Eu4OCl6 in P63mc, 151Eu Mössbauer effect
functional: r2SCAN+rVV10
average isomer shift relative to EuF3: -13.6 mm/s

RuSe2 in Pa-3
functional: DFT-r2SCAN
first-order pressure coefficient of the electronic gap: -6.5 meV/GPa
calculated hydrostatic deformation potential of the gap (dE_g/dlnV): 0.97 eV
calculated change in the smallest direct energy gap per unit volumetric strain: 0.42 eV
K: 149 GPa

C8H12N2NiO4S in Pmc21
functional: r2SCAN+rVV10
ΔH_f: -0.42 eV atom⁻¹

Ni7Sc2 in P63/mmc
functional: DFT-r2SCAN
avg. Bader charge (Sc): 1.60 e
avg. Bader charge (Ni): -0.46 e